{"formula": "Sr2ZnIn", "sg": "Fm-3m", "xc": "DFT (r2SCAN)", "plasma energy ħω_p [eV]": 4.72, "r.m.s. Fermi speed [×10⁵ m/s]": 6.04, "ρλ [×10⁻¹⁶ Ω m²]": 14.6}
{"formula": "MnCo3C", "sg": "#221", "xc": "DFT (r2SCAN)", "reflectivity (450 nm) [%]": 51, "reflectivity (550 nm) [%]": 55, "reflectivity (633 nm) [%]": 51, "reflectivity (650 nm) [%]": 49}